## silver bismuth scandium selenide Ag2BiScSe4 (#10), holes
HSE06+SOC results
300 K Seebeck coefficient when doped to 1e+18 carriers per cubic centimeter: 337 uV/K
300 K Seebeck coefficient when doped to 1e+19 carriers per cubic centimeter: 162 uV/K
300 K Seebeck coefficient when doped to 1e+20 carriers per cubic centimeter: 64 uV/K
300 K Seebeck coefficient when doped to 1e+21 carriers per cubic centimeter: 41 uV/K

## Pb2UTeO8 (#14), at 600 K
r²SCAN results
upper cut-off frequency enclosing 50% of the integrated spectral thermal conductivity κ(ω) for 100 nm grains: 48 cm-1
upper cut-off frequency enclosing 90% of the integrated spectral thermal conductivity κ(ω) for 100 nm grains: 418 cm-1